Computed values

PET-OMat-S (machine-learned potential) run on delafossite InAgO₂ in R3̄m, scandium at the indium position, 1 in 7 finished: substitutional energy = -4.6 eV
DFT-HSE06 run on Mo₂VCsO₈, thin film exposing the (101̄0) face, about 15 Å thick, with Cr for the outermost Mo finished: VBM depth below vacuum = 5.0 eV
r²SCAN-L run on Ga₃Y₄Mg in P4/mmm, neutral gallium-site vacancy (site 2 of 3), 32-atom cell, from the pure elements (remark: doubtful: it includes the strain energy of another functional's geometry) finished: ΔEf = 2.4 eV
DFT-HSE06 run on Ni₈PtCo₄ (100) surface in C2/m, 3.9 Å film finished: average DOS within approximately ±0.2 eV of the Fermi level = 0.220 states/eV per atom, spin polarization near EF = 5.98 %, largest local spin magnetic moment μ_spin = 2.326 μ_B
r²SCAN+rVV10 run on In3AlPSb3 in R3m finished: average DOS within approximately ±0.4 eV of the Fermi level = 0.052 states/eV per atom
r²SCANh run on NbCa₂N₃ in Cmc2₁ finished: theoretical max. energy gap near EF = 3.829 eV, theoretical HOMO-LUMO energy gap ΔEHL = 3.829 eV
B1WC run on BiLuYSbO₈ in C2 finished: theoretical band gap Eg = 2.7 eV
DFT-PBEsol run on IrRaNaH₆ (110) surface in F4̄3m, 5.6 Å film finished: surface energy = 0.3 J/m²
optPBE-vdW run on Cu3V2O8, (001) film, about 12 Å thick, with S for the outermost O finished: electron work function = 5.8 eV
DFT-HSE06 run on BaGeAs, thin film exposing the (112̄0) face, about 9 Å thick, with Sb for the outermost As finished: average DOS within approximately ±0.2 eV of the Fermi level = 0.324 states/eV per atom
DFT (LDA) run on FeGeOS (010) surface in P2₁2₁2₁, 7.2 Å film (remark: doubtful: it includes the strain energy of another functional's geometry) finished: surface energy = 0.8 J/m²
DFT (LDA) run on ordered Sc₀.₈₇₅In₀.₁₂₅N in P4/mmm, yttrium at the scandium position (site 1 of 4), 3.57% Y finished: theoretical HOMO-LUMO energy gap ΔEHL = 0.000 eV
DFT-PBEsol run on AlZr₆As₂ in P6̄2m finished: formation enthalpy = -0.8 eV atom⁻¹
TM run on Ta3WMo2, (100) film, about 9 Å thick (on the ordered crystal's own axes), with Ru for the outermost Mo finished: electron work function = 4.7 eV
r²SCAN+rVV10 run on 1T-SiTe₂, copper at the silicon position, 1 in 9 finished: average DOS within approximately ±0.4 eV of the Fermi level = 0.387 states/eV per atom
r²SCAN+SOC run on PdPt₂Ca₄ in R3̄m finished: average volume per atom = 24 Å^3/atom
DFT-r2SCAN run on SrLi₂AsH in Cmcm finished: lattice constant a = 4.236 angstrom, lattice constant b = 11.13 angstrom, length of lattice vector c = 7.310 angstrom
DFT-HSE06 run on Nb₂Ti₂CN₃ in C2/m, oxygen at the nitrogen position (next to 3 Nb and 3 Ti), 8.33% O finished: average DOS within approximately ±0.4 eV of the Fermi level = 0.241 states/eV per atom
DFT-r2SCAN run on SnZr₄C₂Se in P6̄m2, neutral selenium antisite on the carbon site, 32-atom cell (remark: doubtful) finished: average DOS within approximately ±0.4 eV of the Fermi level = 0.313 states/eV per atom
DFT-r2SCAN run on La₆As₂SbBi₃ in P1̄, tellurium at the bismuth position (site 2 of 2), 1 in 9 finished: lattice constant a = 4.571 angstrom, lattice constant b = 9.192 angstrom, length of lattice vector c = 10.26 angstrom, average nearest-neighbor distance at the 6-coordinate dopant site = 3.343 angstrom, lattice volume change on a per-atom basis = -0.391 %
DFT-PBEsol run on Ga₆InSb₇ in P1, boron at the gallium position (site 1 of 3), 1 in 12 finished: theoretical HOMO-LUMO energy gap ΔEHL = 0.000 eV
DFT-r2SCAN run on AuIr₂La₃Mg₃ in P31m, neutral lanthanum-site vacancy, 27-atom cell finished: average DOS within approximately ±0.4 eV of the Fermi level = 0.540 states/eV per atom
SOGGA run on IrVNbTi (110) surface in F4̄3m, 13.1 Å film (remark: doubtful: it includes the strain energy of another functional's geometry) finished: surface energy = 2.8 J/m²
DFT-r2SCAN run on AlRu₄TaTi₂ in P4/mmm finished: lattice constant a = 4.344 angstrom, length of lattice vector c = 6.143 angstrom